We ran phonons alone in PBEsol, at 300 K on Y₂BC₂ [#139] and found that its electron mean free path at 300 K is 5.2 nm. We ran phonons alone in PBEsol, at 300 K on Hf2Se3 [Cc] and found that its electron mean free path at 300 K is 2.2 nm. We ran phonons alone in PBEsol, at 300 K on Ba₃Pd₄As₄ [#12] and found that its electron mean free path at 300 K is 2.3 nm. When tau4-FeAl₃Si₂ [#60] is calculated with phonons alone in PBEsol, at 300 K, the electron mean free path at 300 K is 4.6 nm. We ran phonons alone in PBEsol, at 300 K on NbRhP [#62] and found that its electron mean free path at 300 K is 1.3 nm. We ran phonons alone in PBEsol, at 300 K on Ni₂TiIn [#225] and found that its electron mean free path at 300 K is 1.9 nm. When ZnTi₃N₂ [#194] is calculated with phonons alone in PBEsol, at 300 K, the electron mean free path at 300 K is 6.9 nm. When Ti2TaAlC2 [P63/mmc] is calculated with the Boltzmann equation for a metal (on r2SCAN's electron-phonon coupling, with PBEsol's spin-orbit correction), the electron mean free path at 300 K is 8.9 nm, the phonon-limited electrical resistivity at 300 K is 29.11 μΩ cm, the r2SCAN square-wire resistivity ρ (w = 8 nm, T = 300 K, any SOC correction included) is 50.3 μΩ cm, the r2SCAN Drude scattering time τ of electrons at 300 K, including any SOC correction is 20.8 fs, the ratio of worst-direction to best-direction resistivity in r2SCAN, after any SOC correction is 1.08 and the minimum over directions of the phonon-limited resistivity ρ at 300 K (r2SCAN, with SOC correction if any) is 28.41 μΩ cm.